Calculated properties

In2Al3NP4 (R3m, No. 160), at p = 4 GPa / PBEsol / (V − V_0)/V_0: -4.310 %
SrMgOS (R3m, No. 160), at p = 12 GPa / PBE / (V − V_0)/V_0: -12.41 %
TiWO5 (I4mm, No. 107), at p = 16 GPa / r2SCAN / (V − V_0)/V_0: -12.06 %
As2OTe2 (P4/nmm, No. 129), at p = 2 GPa / PBE+D3(BJ) / (V − V_0)/V_0: -3.107 %
TiWN2 (R-3m, No. 166), at p = 8 GPa / PBEsol / (V − V_0)/V_0: -2.199 %
B11 TiCu, at p = 4 GPa / PBE / (V − V_0)/V_0: -2.837 %
Fe2HfTiO6 (R3, No. 146), at p = 1.5 GPa / LDA / (V − V_0)/V_0: -4.681 %
K2NiF4-type Ca2GeO4, at p = 10 GPa / PBEsol / (V − V_0)/V_0: -5.761 %
NaYF4 (R-3m), at 5 GPa / LDA / (V − V_0)/V_0: -6.576 %
alpha-quartz SiO2, at p = 20 GPa / PBE / (V − V_0)/V_0: -26.12 %
InScO3 (R3c), at 15 GPa / PBEsol / (V − V_0)/V_0: -7.255 %
YbZnS2 (R-3m), at 2 GPa / PBE / (V − V_0)/V_0: -2.521 %
hcp Lu, at p = 2 GPa / PBEsol / (V − V_0)/V_0: -3.599 %
As3Se2S (P-3m1), at 5 GPa / PBEsol / (V − V_0)/V_0: -6.616 %
CaCu2Si2 (I4/mmm), at 2 GPa / LDA / (V − V_0)/V_0: -1.750 %
LaAl3C3 (P63/mmc, No. 194), at p = 3 GPa / PBEsol / (V − V_0)/V_0: -1.938 %